When GaAl2P2Sb (P3m1) (+2% uniaxial strain along [0001]) is calculated with GGA-PBEsol, the energy difference ΔE with respect to the unstrained lattice is 3.559 meV/atom and the tension-positive uniaxial stress is 2.526 GPa.

When Li3Sb (Fm-3m) (+1.6% uniaxial strain along [110]) is calculated with MACE-MPA-0 (machine-learned potential), the energy difference ΔE with respect to the unstrained lattice is 0.901 meV/atom and the tension-positive uniaxial stress is 1.012 GPa.

When rock-salt CaS ((111) in-plane biaxial strain of +1.6%) is calculated with GGA-PBEsol, the energy difference ΔE with respect to the unstrained lattice is 4.034 meV/atom and the mean in-plane stress σ_∥ (positive = tensile) is 1.788 GPa.

When CuAu-ordered GaAlN₂ (P-4m2) ((001) in-plane biaxial strain of +1.6%) is calculated with PET-OMat-S (machine-learned potential), the energy difference ΔE with respect to the unstrained lattice is 4.770 meV/atom and the mean in-plane stress σ_∥ (positive = tensile) is 4.201 GPa.

We ran PET-MAD-S 1.6 (machine-learned potential) on K₄ZnAs₂ (R-3m) ((0001) in-plane biaxial strain of -1%) and found that its energy difference ΔE with respect to the unstrained lattice is 0.912 meV/atom and its mean in-plane stress σ_∥ (positive = tensile) is -0.399 GPa.

When 4H-Ag (P6₃/mmc) ((0001) in-plane biaxial strain of -1.5%) is calculated with EAM (force field), the energy difference ΔE with respect to the unstrained lattice is 4.854 meV/atom and the mean in-plane stress σ_∥ (positive = tensile) is -3.166 GPa.

We ran MACE-MPA-0 (machine-learned potential) on MoSi2-type Ti2Pd (I4/mmm) (-0.75% biaxial strain in the (001) plane) and found that its energy difference ΔE with respect to the unstrained lattice is 0.821 meV/atom and its mean in-plane stress σ_∥ (positive = tensile) is -1.082 GPa.

When cubic Mg₂Si (+2% uniaxial deformation along [111]) is calculated with RPBE, the energy difference ΔE with respect to the unstrained lattice is 2.674 meV/atom and the tension-positive uniaxial stress is 1.921 GPa.

When NiSi3P4 (I-42m) (+2% biaxial strain in the (001) plane) is calculated with GGA-PBE, the energy difference ΔE with respect to the unstrained lattice is 6.961 meV/atom and the mean in-plane stress σ_∥ (positive = tensile) is 3.109 GPa.

We ran PET-OMAD-S (machine-learned potential) on B1 SrSe (+1.5% uniaxial deformation along [001]) and found that its energy difference ΔE with respect to the unstrained lattice is 1.853 meV/atom and its tension-positive uniaxial stress is 1.297 GPa.

When rorisite (CaFCl) (biaxially strained by +3% in the (001) plane, cell otherwise fixed) is calculated with r2SCAN meta-GGA, the energy difference ΔE with respect to the unstrained lattice is 11.60 meV/atom and the mean in-plane stress σ_∥ (positive = tensile) is 3.764 GPa.

When ZnSe ((001) in-plane biaxial strain of -1.6%) is calculated with PBE+D3, the energy difference ΔE with respect to the unstrained lattice is 2.988 meV/atom and the mean in-plane stress σ_∥ (positive = tensile) is -1.291 GPa.

When MgZnO₂ (P-4m2) ((100) in-plane biaxial strain of +1%) is calculated with rigid-ion Morse (force field), the energy difference ΔE with respect to the unstrained lattice is 1.528 meV/atom and the mean in-plane stress σ_∥ (positive = tensile) is 2.077 GPa.

When TiSiC₂ (P3m1) (+1% uniaxial deformation along [1-100]) is calculated with r2SCAN meta-GGA, the energy difference ΔE with respect to the unstrained lattice is 0.971 meV/atom and the tension-positive uniaxial stress is 2.730 GPa.

When InAl₂NAs₂ (I-4m2) ((001) in-plane biaxial strain of +1%) is calculated with GGA-PBE, the energy difference ΔE with respect to the unstrained lattice is 1.516 meV/atom and the mean in-plane stress σ_∥ (positive = tensile) is 1.225 GPa.

We ran Stillinger-Weber (force field) on wurtzite ZnS (P6₃mc) ((0001) in-plane biaxial strain of -2%) and found that its energy difference ΔE with respect to the unstrained lattice is 6.689 meV/atom and its mean in-plane stress σ_∥ (positive = tensile) is -3.109 GPa.